DFT results

* Ga0.756In0.244Sb in F-43m, random alloy: r2SCAN+rVV10 mixing enthalpy ΔH$_{mix}$ 10.6 meV per atom, Ω (regular solution model) 0.114 eV per shared site, density 5.63 g/cm³, deviation from Vegard's law, (V − V$_{Vegard}$)/V$_{Vegard}$ 0.0 %